DFT results

Q: What does DD-RSH-CAM with spin-orbit coupling give for InNaTe2 (I-42d, #122)?
A: The calculated bandgap is 2.49 eV.

Task: estimate the HSE result for K4BeSb2 (R-3m).
Answer: calculated bandgap 1.69 eV